DFT results

glassy La18.18Si18.18O63.64 (at.%), substitutional Cl impurity at the O site, mean over sites by HSE06 (remark: this method missed its lab check; a learned potential made the glass; only 1 of 6 sites gave a value) -> E_vert(0→+1) referenced to the valence band maximum 1.70 eV, Ec − E_vert(0→+1) 4.02 eV, E_vert(0→-1) referenced to the valence band maximum 5.00 eV, Ec − E_vert(0→-1) 0.71 eV
glassy Si0.9Mg0.1O1.478N0.281 by r²SCAN+rVV10 (remark: a learned potential made the glass; this method failed its lab check; its conductivities tend to be low) -> κAF(100 K) 0.481 W/(m·K), κAF(150 K) 0.699 W/(m·K), κAF(200 K) 0.854 W/(m·K), κAF(250 K) 0.967 W/(m·K), κAF(400 K) 1.17 W/(m·K), κAF(500 K) 1.24 W/(m·K)
amorphous Ge28Te48Se24 by r²SCAN+rVV10 (remark: a learned potential made the glass; this method failed its lab check; its conductivities tend to be low) -> Allen-Feldman thermal conductivity at 300 K 0.130 W/(m·K), thermal diffusivity α at 300 K 0.109 mm²/s
glassy (B2O3)0.299(SiO2)0.403(ZrO2)0.299 by r²SCAN+rVV10 (remark: a learned potential made the glass) -> density ρ 2.887 g/cc, modulus of elasticity in tension 66.106 GPa, average cation coordination number 4.024, avg. bond length 1.697 Å, formation energy relative to the pure elements -2.916 eV/atom
glassy Si64B18H13C5 (mass density 2.414 g cm⁻³) by r²SCAN+rVV10 (remark: a learned potential made the glass) -> specific heat capacity in the harmonic approximation at 500 K 0.998 J/g·K, specific heat capacity in the harmonic approximation at 600 K 1.04 J/g·K
glassy C58H32Si10 (mass density 2.470 g cm⁻³) by r²SCAN+rVV10 (remark: a learned potential made the glass; the glass is under strong stress; this method failed its lab check; its conductivities tend to be low) -> κAF(600 K) 1.60 W/(m·K)
glassy (Al2O3)0.481(ZrO2)0.356(SiO2)0.163 by r²SCAN+rVV10 (remark: a learned potential made the glass) -> glass-limit thermal conductivity at 300 K from Cahill's formula 1.2 W/(m·K), high-temperature limit of the Cahill-Pohl minimum thermal conductivity 1.5 W/(m·K), compressional wave velocity 6.92 km s⁻¹, shear wave speed 3.65 km s⁻¹
glassy Ge28Sb34Te38 (at.%) by r²SCAN with HSE06's shift (remark: a learned potential made the glass; this method failed a lab check: Tauc gap, between like materials) -> theoretical Tauc band gap 0.307 eV
glassy (Al2O3)0.515(MgO)0.485 by r²SCAN+rVV10 (remark: a learned potential made the glass) -> average Born dynamical charge of aluminum 2.66 e, average Born dynamical charge of magnesium 2.00 e, average Born dynamical charge of oxygen -1.83 e
glassy (HfO2)0.936(Y2O3)0.064 by r2SCAN (remark: a learned potential made the glass) -> static relative permittivity 19.588
glassy (SiO2)0.876(P2O5)0.067(La2O3)0.056 by r²SCAN+rVV10 (remark: a learned potential made the glass) -> specific heat capacity in the harmonic approximation at 100 K 0.243 J/g·K, specific heat capacity in the harmonic approximation at 150 K 0.370 J/g·K, specific heat capacity in the harmonic approximation at 200 K 0.476 J/g·K, specific heat capacity in the harmonic approximation at 250 K 0.564 J/g·K, specific heat capacity in the harmonic approximation at 300 K 0.638 J/g·K, specific heat capacity in the harmonic approximation at 400 K 0.752 J/g·K
glassy (TiO2)0.7(TeO2)0.3 by r2SCAN (remark: a learned potential made the glass) -> static relative permittivity 29.320